Computed values

When Mg3CdZn4O8 (space group R-3m) is calculated with GGA-PBEsol, the mixing enthalpy with respect to R-3m MgZnO2 and R-3m CdZnO2 is 35.61 meV per atom.